Calculated properties

formula & space group & case & method & remark & calculated direct gap E$_{g}$,dir [eV] \\
\hline
GaInB$_{2}$N$_{4}$ & I$\bar{4}$2m, tetragonal & - & DD-PBE0 & - & 3.233 \\
Ba$_{4}$SiGeS$_{4}$Se$_{4}$ & Pm, monoclinic & -1.5% uniaxial strain along [010] & optPBE-vdW & - & 2.148 \\
InSc$_{2}$Y$_{3}$N$_{6}$ & C2/m, monoclinic & - & HSE06 & - & 1.702 \\
ScLi$_{2}$RbSb$_{2}$ & P$\bar{3}$m1, trigonal & - & HSE06 & - & 1.130 \\
MgCN$_{2}$ & I$\bar{4}$2d, tetragonal & - & HSE06 & - & 5.697 \\
B$_{4}$PAsSb$_{2}$ & Amm2, orthorhombic & +1.5% biaxial strain in the (010) plane & B3LYP & - & 1.952 \\
Ag$_{2}$SiSe$_{3}$ & C2/c, monoclinic & on the lattice of Ag2SiS3 & LDA & doubtful: the k-points may have missed a band edge, or a crossing of bands & 0.463 \\
LaScNb2O8 & I-4 & - & DD-RSH-CAM & - & 6.488 \\
Co$_{4}$P$_{4}$SeS$_{3}$ & R3, rhombohedral & +2.4% biaxial strain in the (10-10) plane, other dimensions held & HSE06 & - & 2.192 \\
SrBaCu2As2 & P-3m1 & - & HSE12 & doubtful & 1.120 \\
CsNO3 & R3m & - & HSE06 & - & 5.227 \\
Lu7InO12 & Pm & - & optB88-vdW & - & 2.452 \\